Calculated properties

G0W0 from r²SCAN, before the exciton run on CaBe(CO3)2 [C2221] finished: calculated band gap by G0W0, before the exciton = 8.95 eV
G0W0 from r²SCAN, before the exciton run on ordered Mg0.5Cd0.5Se [I-42d] finished: calculated band gap by G0W0, before the exciton = 3.08 eV
G0W0 from r²SCAN, before the exciton run on Ba2ZnPdO4 [C2/c] finished: calculated band gap by G0W0, before the exciton = 2.69 eV
G0W0 from r²SCAN, before the exciton run on olivine-type Mg2GeS4 finished: calculated band gap by G0W0, before the exciton = 4.24 eV